Within AMSET without the carriers' screening of phonons (r2SCAN's bands fitted to HSE06's, with spin-orbit coupling), tetragonal NbP<sub>2</sub>S<sub>8</sub> (P-4n2, #118) is found to have a relative contribution of polar optical phonons to hole scattering in the pure crystal at 900 K of 92 %, a p-type power factor anisotropy at 900 K (AMSET, best-axis peak over worst-axis value at the same doping) of 7.3, an AMSET best-axis power factor S²σ at optimal hole doping at 900 K of 0.9 μW/(cm K²), an AMSET-predicted p-type electrical conductivity at a carrier density of 10¹⁹ cm⁻³ and T = 900 K of 0.00 S/cm and a hole mobility at p = 10¹⁹ cm⁻³ and 900 K (AMSET) of 0.0 cm2/V·s.

monoclinic Cu<sub>2</sub>SiTe<sub>3</sub> (Cc, #9) (temperature: 900, bands: hse06, carriers: holes, doping: 19) was studied in AMSET without the carriers' screening of phonons (r2SCAN's bands fitted to HSE06's, with spin-orbit coupling), where its relative contribution of polar optical phonons to hole scattering in the pure crystal at 900 K equals 79 %, its intrinsic hole–polar-phonon scattering rate at 900 K equals 23.7 per ps, its AMSET-predicted p-type electrical conductivity at a carrier density of 10¹⁹ cm⁻³ and T = 900 K equals 130 S/cm and its S (AMSET, p = 10¹⁹ cm⁻³, T = 900 K) equals 391 μV K⁻¹.

Within AMSET without the carriers' screening of phonons (r2SCAN's bands fitted to HSE06's, with spin-orbit coupling), tetragonal In<sub>2</sub>SeS<sub>2</sub> (I4<sub>1</sub>md, #109) is found to have a relative contribution of polar optical phonons to hole scattering in the pure crystal at 900 K of 94 %, a p-type power factor anisotropy at 900 K (AMSET, best-axis peak over worst-axis value at the same doping) of 2.2, an AMSET best-axis power factor S²σ at optimal hole doping at 900 K of 1.3 μW/(cm K²), an AMSET-predicted p-type electrical conductivity at a carrier density of 10¹⁹ cm⁻³ and T = 900 K of 0.00 S/cm and a hole mobility at p = 10¹⁹ cm⁻³ and 900 K (AMSET) of 0.0 cm2/V·s.

monoclinic GaInAg<sub>2</sub>Te<sub>2</sub>Se<sub>2</sub> (Pc, #7) was studied in AMSET without the carriers' screening of phonons (r2SCAN's bands fitted to HSE06's, with spin-orbit coupling), where its relative contribution of polar optical phonons to hole scattering in the pure crystal at 900 K equals 93 %, its p-type power factor anisotropy at 900 K (AMSET, best-axis peak over worst-axis value at the same doping) equals 1.7, its AMSET best-axis power factor S²σ at optimal hole doping at 900 K equals 11.6 μW/(cm K²), its AMSET-predicted p-type electrical conductivity at a carrier density of 10¹⁹ cm⁻³ and T = 900 K equals 14 S/cm and its hole mobility at p = 10¹⁹ cm⁻³ and 900 K (AMSET) equals 9 cm2/V·s.

Within AMSET without the carriers' screening of phonons (r2SCAN's bands fitted to HSE06's, with spin-orbit coupling), orthorhombic PdSiSe (Pca2<sub>1</sub>, #29) (temperature: 900, bands: hse06, carriers: holes, doping: 19) is found to have a relative contribution of polar optical phonons to hole scattering in the pure crystal at 900 K of 76 %, an intrinsic hole–polar-phonon scattering rate at 900 K of 40.1 per ps, an AMSET-predicted p-type electrical conductivity at a carrier density of 10¹⁹ cm⁻³ and T = 900 K of 165 S/cm and a S (AMSET, p = 10¹⁹ cm⁻³, T = 900 K) of 104 μV K⁻¹.

hexagonal Na<sub>3</sub>HTe (P6<sub>3</sub>/mmc, #194) was studied in AMSET without the carriers' screening of phonons (r2SCAN's bands fitted to HSE06's, with spin-orbit coupling), where its relative contribution of polar optical phonons to hole scattering in the pure crystal at 900 K equals 95 %, its p-type power factor anisotropy at 900 K (AMSET, best-axis peak over worst-axis value at the same doping) equals 1.0, its AMSET best-axis power factor S²σ at optimal hole doping at 900 K equals 4.2 μW/(cm K²), its AMSET-predicted p-type electrical conductivity at a carrier density of 10¹⁹ cm⁻³ and T = 900 K equals 1 S/cm and its hole mobility at p = 10¹⁹ cm⁻³ and 900 K (AMSET) equals 0.0 cm2/V·s.